Calculated properties

Calculations on a lone Co adatom on an octahedrally coordinated (1T) ZrS$_2$ monolayer with transition-state theory on rev-vdW-DF2 with r2SCAN+rVV10's prefactor (remark: the same calculation in r2SCAN+rVV10 missed its lab check on barriers) yield a single-path hopping rate in the most favorable direction at 25 °C of 2e-06 s⁻¹, a single-path hopping rate in the most favorable direction at 100 °C of 0.010 s⁻¹, a single-path hopping rate in the most favorable direction at 250 °C of 170 s⁻¹ and a single-path hopping rate in the most favorable direction at 400 °C of 37000 s⁻¹.